## gaseous Co(CH3NC(CH3)NCH2)(Me-amd), Me-amd: N,N'-dimethylacetamidinate
PBE0-D3(BJ)//ωB97X-D3(BJ) results
remark: spin-contaminated
energy of the quintet relative to the triplet: 4.4 kJ/mol
energy of the singlet relative to the triplet: 47.0 kJ/mol